Simulation summary

| formula | system | functional | remark | result |
|---|---|---|---|---|
| bare Mo(110) | reaction [C6H5N]H* + Hf(NMe2)4 → [C6H5N]Hf(NMe2)3* + HNMe2 (Hf(NMe2)4 = tetrakis(dimethylamido)hafnium) at a full inhibitor layer of aniline (bound by aniline → C6H6N* + ½ H2; 2.6 per nm²), 1.54 nm² cell | r2SCAN+rVV10 | not checked against measurements | ΔETS (vs. separated reactants) 0.53 eV; Ea from the adsorbed state 1.43 eV; E(adsorbed products) − E(separated reactants) -0.69 eV; ΔEr for non-interacting reactants going to non-interacting products -0.39 eV |
| gaseous AlBr3(CO)⁺ | doublet, cation of: tribromo(carbonyl)aluminium | ωB97X-D3(BJ) | - | largest ∠Br–Al–C 105 deg |
| B3 AlP | Co_Al | HSE06 | this method missed its lab check | lowest charge state that is stable -1 e |
| 4H-CSi | Ta_Si, at the k site of Si, total magnetic moment 1 μ_B for q = 0 and 2 μ_B for q = -1 | HISS | this method missed its lab check | ε(1−/0) − Ev 3.51 eV; Ec − ε(1−/0) 0.17 eV |
| the gas-phase dissociative electron attachment e⁻ + Si2H3 → SiH2Si⁻ + H | parent molecule: disilenyl radical | ωB97M-V//ωB97X-D3(BJ) | not checked against measurements | thermodynamic threshold (T = 0 K) 1.11 eV |
| isolated neutral As–Hf atom pair | lowest state found, impact parameter b = 0, vs. Ecm | scalar-relativistic Hartree-Fock | not checked against measurements; lacks spin-orbit coupling, which matters here | distance of closest approach at 1 eV 2.025 Å; distance of closest approach at 3 eV 1.899 Å; distance of closest approach at 10 eV 1.687 Å; distance of closest approach at 30 eV 1.434 Å; distance of closest approach at 100 eV 1.143 Å |
| an adlayer of Cp on Si-terminated C54-TiSi2(111) | 1.82 nm² cell | optB88-vdW//rev-vdW-DF2 | not checked against measurements | average formation energy per adsorbate with respect to CH4 and H2 gases, 5.0 adsorbates/nm² 5.85 eV |
| a-SiBCN (8 at.% H, Si28B24N54C8H10 supercell) | reaction Si-N + H2 → Si-H + H-N of one molecule with one Si-N bond, one typical reaction site, bond length 1.77 Å, first shell of the attacked Si: 4 N, of the leaving N: 1 B and 2 Si at 110° and 130° to the bond | PBE0-D3(BJ) on r2SCAN+rVV10 geometries | not checked against measurements; the glass is a bond-switching model; this glass's gap and easiest reactions may be those of defects | encounter complex energy relative to the infinitely separated molecule and glass -0.20 eV |